Computed values

We ran r2SCAN ΔSCF on HSE06 geometries on an Al atom (bonded to 5 O at 1.79 to 1.86 Å; 2.4 Å from the defect's centre; 0.8 Å into the amorphous Al2O3 from the interface) at an O vacancy (charge +2; at the interface) in a stack of orthorhombic Hf0.5Zr0.5O2(100) film on an amorphous Al2O3 substrate (remark: atoms' shifts narrowly missed their lab check; one small model of the interface; the alloy is an ordered stand-in; the frozen core made Al's shifts 12% off in test molecules) and found that its Al 2p chemical shift from the average binding energy in the bulk-like region of the amorphous Al2O3 in the absence of the defect is 0.03 eV.
We ran r2SCAN+rVV10 on rev-vdW-DF2 geometries on an ordered monolayer of the amine C10H6F17N (R-NH2 → RNH2*, R = 1H,1H,2H,2H-perfluorodecyl) on clean wurtzite ZnO(10-10) slab (Γ = 2.39 molecules nm⁻², 2/cell) (remark: this kind of calculation missed its lab check; such changes were mostly too negative) and found that its change in work function after coating, taken as the vacuum-level step with band bending neglected is -1.15 eV.
When the dissociation of adsorbed NiF2 into adsorbed NiF and F on Ni/Si-terminated NiSi(010) (b < a < c setting) is calculated with RPBE//rev-vdW-DF2, the intrinsic activation energy of the surface step, from the adsorbed reactant is 0.08 eV.
When the band of the antisymmetric C-H stretch of CH3 bonded to Si (6 modes per cell) at the reacting site before the step Cl* + SiMe3* → SiMe3Cl (earlier: SiMe3Cl dissociates at its bond to Cl) on clean Ir(111) surface (cell area 1.0 nm²) is calculated with DFT (PBEsol), the bond length averaged over the stretching bonds is 1.106 Å.
When the reaction SiH(CH3)3* → SiH(CH3)2* + CH3* on Mo(110) precovered with 5.3 Br per nm² (1.12 nm² cell) is calculated with harmonic transition-state theory on optB88-vdW//rev-vdW-DF2 (remark: the same calculation in rev-vdW-DF2 missed its lab check on clean surfaces' barriers; the layer rearranges into a higher form than its reference, and a lower one may exist; any barrier to entering the layer is left out; only an estimate, as no saddle converged; may be too fast, as any rise to the separated fragments isn't counted), the common logarithm of the reaction probability per surface collision from the gas phase at 300 °C, layer blocking not included is -8.1.
We ran G0W0@ωB97X-D3(BJ)//ωB97X-D3(BJ) on gaseous ZrEtCl2 (name: dichloro(ethyl)zirconium) (remark: not checked against measurements) and found that its BE of occupied level 7 (levels counted from the highest, degeneracies grouped) is 13.4 eV, its BE of occupied level 8 (levels counted from the highest, degeneracies grouped) is 14.1 eV, its BE of occupied level 9 (levels counted from the highest, degeneracies grouped) is 15.7 eV, its BE of occupied level 10 (levels counted from the highest, degeneracies grouped) is 16.3 eV, its BE of occupied level 11 (levels counted from the highest, degeneracies grouped) is 20.6 eV and its BE of occupied level 12 (levels counted from the highest, degeneracies grouped) is 24.2 eV.
When the reaction In(CH3)3(g) + NH2* → NH(In(CH3)2)* + CH4(g) (exchange with a surface group; the two bonds swap partners) at a surface Al atom on H-precovered AlN(0001), reaction site excepted (3/4 ML H, with an H-terminated Al neighbour, 1.00 nm² supercell) is calculated with rev-vdW-DF2//r2SCAN+rVV10 (remark: not checked against measurements; a lower path may exist; other bonds change too; the surface rearranged as it relaxed), the E_act, measured from the start of the reaction coordinate is 2.08 eV, the relative energy of the transition state (zero = separated reactants) is 0.28 eV and the ΔE‡_rev (adsorbed products) is 2.43 eV.
We ran r2SCAN+rVV10 on ZnEt2 adsorbed on bare tetragonal W2N(001), of the β-Mo2N type (coverage 0.68 per nm², reacted: split into Zn (on W) and 2 × C2H5 (on W), 2 Zn-C bonds opened) (remark: this method missed its lab check; the surface is metastable, as it has a lower form; other products may be lower) and found that its reaction energy for chemisorption from the gas, with reaction at the surface (negative = exothermic) is -3.60 eV.
When an interstitial N atom in ordered Hf0.5Zr0.5O2 [Pc, No. 7] (total magnetic moment 0 μB for q = +3 and 1 μB for q = +2, metastable configuration at q = +2) is calculated with r2SCAN meta-GGA (remark: the carrier changes its orbital on the way; one vibration describes it poorly; the host also self-traps holes; such barriers missed their lab check, and real ones can be far lower), the classical barrier for hole capture at charge state +2 (configuration-coordinate diagram) is 0.37 eV.
We ran HSE06 hybrid DFT on a Si atom (bonded to 1 O at 1.72 Å and 2 Si at 2.40 to 2.42 Å; 2.1 Å from the defect's centre; 0.3 Å into the Si from the interface) at an O vacancy with added 2 H (charge +2; 1.4 Å into the amorphous HfO2 from the interface) in a stack of HfO2/Si(001) interface (remark: one small model of the interface; the passivant doesn't stay bonded at the defect) and found that its q_IAO(Si) in the ground state is 0.43 e.
We ran r2SCAN with semicore states on an O atom (bonded to 2 In and 2 Ga at 1.86 to 2.62 Å) in amorphous oxide of In and Ga in the atomic ratio 1:2 (defect-free, melt-quenched sample 3) (remark: such values missed their lab check; a learned potential made the glass) and found that its electric quadrupole coupling constant C_Q of the O-17 nucleus is -2.74 MHz.
We ran r2SCAN on HSE06 geometries on the Mg-P pair (Mg_In–P_In) in ZB InP (charge 0, spin 1/2, about C1 symmetry, nucleus: P with 3 P at 2.23 to 2.27 Å, part of the defect, 2.64 Å from the atom with the most spin) (remark: the isotropic part lacks core polarization) and found that its isotropic hfcc a(³¹P) is 2189 MHz and its ³¹P anisotropic hyperfine coupling constant b (A∥ = a + 2b) is 34.2 MHz.
We ran r2SCAN meta-GGA on an O atom (bonded to 3 Ga; 3.57 Å from the defect) at interstitial H (charge -1; as a hydroxyl; nearest metals Ga at 2.3 Å, Zn at 2.4 Å, Ga at 2.6 Å, Ga at 3.1 Å and Zn at 3.2 Å) in amorphous oxide of Ga and Zn in the atomic ratio 5:1 (remark: not checked against measurements; a learned potential made the glass; metals trap two of the electrons; without the cell's charged background, about 0.2 eV higher per unit of positive charge; with the core hole its sign may differ) and found that its initial-state O 1s core-level binding energy shift relative to the O average in the defect-free film is 0.78 eV and its initial-state ΔBE(O 1s) vs. the same atom without the defect is -0.03 eV.
We ran rev-vdW-DF2 with HSE06 band edges on an interstitial W atom in rhombohedral BaTiO3 (Δμ_i = 0 for all elements, relative to the elemental phases) (remark: a lower state may be missing; an unsure finite-size correction; the guest may have taken a host atom's site; not checked against measurements) and found that its E_form (E_F at midgap) is 1.78 eV and its favoured charge state with the Fermi energy at the middle of the band gap is 6 e.
We ran r2SCAN meta-GGA on hydrogen-doped cubic SrTiO3 (space group Pm-3m), 4.17% O-site substitution, 2.1×10²¹ cm⁻³ (periodically doped with neutral impurities, r2SCAN cell parameters from before doping, excluding SOC) (remark: the same calculation in HSE06 missed its lab check) and found that its calculated electron-induced band gap change in the pristine host (jellium model, equal carrier density) is 0.177 eV, its electron effective mass from the plasma frequency (undoped host in jellium, same n) is 0.790 m_e and its unscreened Drude plasma energy with the dopants replaced by jellium at the same free-electron density is 1.91 eV.
When the S-vacancy pair (S_N–V_N) in wurtzite GaN (global-minimum configuration found for each charge state) is calculated with DD-r2SCAN (remark: not checked against measurements), the relaxation volume for q = +1, E_F at the VBM is 10.8 Å³, the charge-state +1 relaxation volume, Fermi level pinned to the conduction band edge is 16.9 Å³, the strain derivative of the defect formation energy, dE_f/dε, for biaxial tension in the (001) plane, q = +1, E_F at the VBM is -217 meV/%, the strain derivative of the defect formation energy for uniaxial stress along [100] (tensile strain positive), charge state +1, E_F at the VBM, minimum over defect orientations is -118 meV/% and the maximum strain derivative of the defect formation energy over orientations, uniaxial tension along [100], charge state +1, Fermi level at the VBM is -20 meV/%.
We ran HSE06 on r2SCAN geometries on an O atom (bonded to 4 In; 2.80 Å from the defect) at an O vacancy holding one H (charge +1; as H on metal; the missing O was bonded to 3 In and 1 Ga; nearest metals In at 2.1 Å, Ga at 2.2 Å, In at 2.2 Å, In at 2.5 Å and In at 3.4 Å) in amorphous In-Ga oxide (In:Ga = 3:1) (remark: such values missed their lab check; a learned potential made the glass) and found that its electric quadrupole coupling constant C_Q of the O-17 nucleus is 2.40 MHz.
We ran LAK on r2SCAN geometries on an O atom (bonded to 2 Ga and 1 Zn; 2.85 Å from the defect) at an O vacancy with one H 3.1 Å away (charge -1; as H on metal; the missing O was bonded to 3 Ga; the metals nearest to the vacant site are Ga at 1.6 Å, Ga at 2.3 Å, Ga at 2.6 Å, Ga at 3.0 Å and Zn at 3.2 Å) in amorphous In-Ga-Zn-O (In:Ga:Zn = 1:4:1) (remark: such values missed their lab check; a learned potential made the glass; it may ionize in a larger cell; metals trap two of the electrons, and in HSE06 such forms are almost never as stable as charge +1; includes a lasting rearrangement of the glass) and found that its electric quadrupole coupling constant C_Q of the O-17 nucleus is 5.51 MHz.
When the reaction HCl* → Cl* + H* on Si-terminated MnP-type RhSi(011) (axes b < a < c) precovered with 8.8 Cl per nm² (surface cell area 1.58 nm²) is calculated with harmonic transition-state theory on rev-vdW-DF2 (remark: this method missed its lab check on clean surfaces' barriers; the saddle has no imaginary mode on a rigid slab), the log10 k_fwd (s⁻¹) at 200 °C is 7.8, the log10 k_fwd (s⁻¹) at 300 °C is 8.6, the log10 k_fwd (s⁻¹) at 400 °C is 9.2 and the log10 of the site-normalized backward rate constant in s⁻¹ at unit coverages, 300 °C is 3.3.
When Sc diffusing by the vacancy mechanism in Zr [P6_3/mmc, No. 194] (occupying the Zr lattice site, associated with a missing Zr atom) is calculated with r2SCAN meta-GGA, the transition-state scandium magnetic moment is 0 μ_B, the relaxation volume ΔV_rel at the transition state is -10.9 Å³ and the closest Sc-Zr contact in the saddle-point configuration is 2.99 Å.
When a C atom (in C3NiO3; bonded to O and Ni, and to Hf of the surface) of the adsorbed product of the step Ni(CO)4 → Ni(CO)3* + CO on hydroxylated m-HfO2(-111) with terminal and bridging OH coverages of 2.3 and 2.3 nm⁻² (0.76 nm⁻² coverage) is calculated with r2SCAN+rVV10 (remark: the product may have lower forms), the carbon–oxygen bond length is 1.15 Å, the carbon–nickel bond length is 1.76 Å, the adsorbate–substrate bond distance d(C–Hf) is 2.90 Å and the height h above the top non-H atom of the adsorbate-free slab is 1.2 Å.
We ran r2SCAN meta-GGA on Tc on the Cd site in sphalerite-type CdTe (total spin moment of 4 μB in the +1 charge state and 5 μB in the 0 charge state) (remark: the spin is unsure; such barriers missed their lab check, and real ones can be far lower) and found that its electron capture barrier E_b (classical, CCD, initial charge state q = +1) is 0.41 eV.
When CH4* → CH3* + H* on Si-terminated NbSi2(10-12) with 15.6 Si/nm² preadsorbed (surface cell area 1.53 nm²) is calculated with r2SCAN+rVV10//rev-vdW-DF2 (remark: the same calculation in rev-vdW-DF2 missed its lab check on clean surfaces' barriers; an adsorbed state may be short-lived; the layer has a lower arrangement that the search missed; the layer is metastable), the intrinsic activation energy of the surface step, from the adsorbed reactant is 1.94 eV.
We ran G0W0@ωB97X-D3(BJ)//ωB97X-D3(BJ) on gaseous GeH2(OMe)2 (name: dimethoxygermane) (remark: not checked against measurements) and found that its BE of occupied level 11 (levels counted from the highest, degeneracies grouped) is 22.3 eV and its BE of occupied level 12 (levels counted from the highest, degeneracies grouped) is 30.7 eV.
We ran TASK on a missing arsenic atom near the interface of Al0.25Ga0.75As coherently grown on GaAs(001) (interface 1, 3.5 Å into GaAs, 4×Ga coordination) (remark: one site in one model; the same calculation in HSE06 missed its lab check) and found that its ε(+1/-1) − E_VBM, GaAs is 0.63 eV.
We ran r2SCAN+rVV10 in VASP on CO2 adsorption on fluorinated rutile-phase SnO2(110) (4.7 F_t and 4.7 F_br per nm²) (0.78 intact molecules per nm²) (remark: not checked against measurements; depends on the slab's thickness) and found that its adsorption energy E_ads (negative = exothermic) is -0.34 eV.
When polar orthorhombic (Pca21) ZrO2 with N on 1.56% of the anion sites and H on 1.56% of the anion sites (stress-free, Zr32O62NH cell) is calculated with DFT-LDA (remark: not checked against measurements), the mean optical dielectric constant is 5.58.
We ran r2SCAN meta-GGA on an H atom (neighbours Zn at 1.63 Å (which has 3 O), Zn at 1.72 Å (3 O); nearest O at 2.74 and 2.86 Å) at an O vacancy holding one H (charge +1; as H on metal; the missing O was bonded to 1 In and 3 Zn; nearest metals Zn at 1.9 Å, Zn at 1.9 Å, In at 2.4 Å, Zn at 2.8 Å and In at 3.0 Å) in amorphous oxide of In and Zn in the atomic ratio 1:2 (remark: such values missed their lab check, which had only other elements; a learned potential made the glass; includes a lasting rearrangement of the glass; the sign means little, as η is near 1) and found that its ²H quadrupolar coupling constant (C_Q) is -0.047 MHz and its EFG asymmetry parameter η is 0.93.
We ran DFT-LDA on polar orthorhombic (Pca21) Hf0.5Zr0.5O2 with Sr on 3.12% of the cation sites and compensating vacancies on 1.56% of the O sites ((111) film, -1% biaxial strain, Zr16Hf15SrO63 SQS cell, homogeneous polarization switching via the tetragonal phase) (remark: not checked against measurements) and found that its energy barrier to polarisation reversal, ΔE_b is 55.9 meV per formula unit, its energy offset of the reversed-polarization state from the starting state, without dopant migration is 33.7 meV per formula unit and its P_sp (half the switching charge along c) is 53.0 μC/cm2.
When an In atom (bonded to 4 O; 3.21 Å from the defect) at an O vacancy holding one H (charge -1; as H on metal; the missing O was bonded to 1 In and 2 Ga; nearest metals Ga at 1.6 Å, In at 1.7 Å, Ga at 2.1 Å, In at 3.5 Å and In at 3.6 Å) in amorphous In-Ga-Zn-O (In:Ga:Zn = 4:1:1) is calculated with HSE06 on r2SCAN geometries (remark: such values missed their lab check, which had only other elements; a learned potential made the glass; it may ionize in a larger cell; metals trap two of the electrons, and in HSE06 such forms are almost never as stable as charge +1; the sign means little, as η is near 1), the ¹¹⁵In nuclear quadrupole coupling constant (C_Q) is -128 MHz.
When an F atom (in CF2; bonded to C; one of 2 alike) of reacted CF4 (split into CF2 (on N) and 2 × F (on Si)) on bare β-Si3N4(0001) (coverage 0.67 per nm²) is calculated with r2SCAN on r2SCAN+rVV10 geometries (remark: the surface is metastable, as it has a lower form; other products may be lower), the initial-state Bader charge of F (no core hole) is -0.65 e, the Q_Bader of F (final state, incl. core-hole charge) is 0.08 e and the ΔN_Bader of the adsorbate (core-hole state minus ground state, overestimates charge transfer) is 0.41.
We ran rev-vdW-DF2//r2SCAN+rVV10 on the reaction O-H* + SnMe4 → O-SnMe3* + CH4 (first ligand exchange) on OH-terminated α-cristobalite SiO2(101) with 4.9 OH nm⁻² as single silanols (1.63 nm² supercell) (remark: r2SCAN+rVV10 missed its lab check on barriers) and found that its activation energy from the adsorbed state is 1.05 eV, its transition state energy E_TS referenced to the non-interacting reactants is 0.62 eV, its ΔE‡_rev (adsorbed products → TS) is 1.98 eV and its overall activation energy (maximum energy increase from any state to any later state, including desorption) is 1.05 eV.